DFT results

- a regular Ge-Ge bond near the interface of GeO2 on Ge(001), 1.1 Å into the Ge from interface 1, total charge +1, reaction: Ge-H-Ge → Ge-Ge + H on a nearby anion: r²SCAN + transition-state theory with a kT/h prefactor (remark: one path at one site in one model; more than one step, with one saddle converged; the products have a lower arrangement; not checked against measurements) log10 k_−1 (k_−1 in s⁻¹, reverse step, ZPE-corrected) at 125 °C -1.8, log10 k_−1 (k_−1 in s⁻¹, reverse step, ZPE-corrected) at 400 °C 4.4
- hexagonal La2O3 (P-3m1), lanthanum-site vacancy, total spin moment of 0 μB in the -1 charge state and 1 μB in the -2 charge state, with a metastable structure in the -2 charge state: HISS (remark: a lower electronic state was found; one charge is never the lowest (negative U); the carrier changes its orbital on the way; one vibration describes it poorly; the host also self-traps holes; such barriers missed their lab check, and real ones can be far lower) classical thermal barrier for hole capture from the 1D configuration-coordinate model, starting charge state -2 0.06 eV, Marcus activation energy for hole capture by the defect in charge state -2 0.03 eV
- the gas-phase reaction Hf(vinyl)(NMe2)3 → Hf(NMe2)3 + vinyl: ωB97M(2)//PBE0-D3(BJ) (remark: not checked against measurements) ΔH_diss(298 K) of the bond 379.0 kJ mol⁻¹
- BuOH adsorbed on α-cristobalite SiO2(101) with 4.9 single silanols per nm², molecularly adsorbed at 0.61 per nm²: r²SCAN+rVV10 (remark: this method missed its lab check) adsorption energy E_ads (negative = exothermic) -0.98 eV